Computed values

PBE+D3(BJ) run on fluorite-type SiO2 in Fm-3m finished: ΔE relative to P3221 = 999.9 meV per atom
DFT (LDA) run on selenium in P3₁21, trigonal (remark: doubtful: it includes the strain energy of another functional's geometry) finished: ΔE relative to P3221 = -0.06 meV per atom
PET-OMat-S (machine-learned potential) run on rutile germanium dioxide in P4₂/mnm, tetragonal finished: ΔE relative to P3221 = -0.05 meV per atom